With r2SCAN+rVV10, we obtain for trigonal V6NiP in P-3, #147 a theoretical band gap Eg of 0.00 eV.

With TASK, we obtain for InGaB2N4 in I-42m a CBM effective mass of 0.29 m₀.